GGA-PBE run on Ti2CSn MAX phase, +2.25% shear strain between [0001] and [1-100] finished: calculated band gap = 0.00 eV
PBE+D3 run on rhombohedral GaAl3N2As2 in R3m finished: calculated band gap = 0.00 eV
MS2 run on MoSe2, sheet finished: calculated band gap = 1.54 eV
GGA-PBE run on LaSn2Ge2 in P-3m1 finished: calculated band gap = 0.00 eV
PBE+D3(BJ) run on monoclinic TiPtSe4 in P2/m finished: calculated band gap = 0.00 eV
LDA run on Li8GeO6 in P63cm, +4.5% uniaxial strain along [1-100] finished: calculated band gap = 3.76 eV
HSE06@PBE run on hexagonal tungsten dioxide in P6_3/mmc finished: calculated band gap = 1.83 eV
HSE06@PBE run on anti-CdCl2-type Cs2O in R-3m, -1.2% biaxial strain in the (0001) plane finished: calculated band gap = 2.35 eV; vs observed: Cs2O (R-3m): band gap 2.0 eV (n-type)
r2SCANh run on orthorhombic ordered Ge0.5Si0.5O2 in Fmmm finished: calculated band gap = 5.28 eV
HSE06@PBE run on rhombohedral gallium phosphide in R-3m finished: calculated band gap = 1.44 eV; vs observed: GaP (sphalerite, F-43m): band gap 2.24 eV (298 K)
SCAN run on hexagonal Hg2Ga in P-62m finished: calculated band gap = 0.00 eV
r2SCAN+rVV10 run on Pb3Si2C3 in P3m1, on the lattice of Ge3Si2C3 finished: calculated band gap = 0.00 eV
GGA-PBEsol run on cubic cesium aluminate in Fd-3m finished: calculated band gap = 4.37 eV
HSE06@PBE run on trigonal HfSnO4 in P-3m1, +2% biaxial strain in the (0001) plane finished: calculated band gap = 3.23 eV
PBE0@PBE run on monoclinic ordered Ga0.5Al0.5As in Cm finished: calculated band gap = 2.23 eV
optB88-vdW run on orthorhombic Ag2PdO2 in Immm, +1.5% shear strain between [010] and [001] finished: calculated band gap = 0.00 eV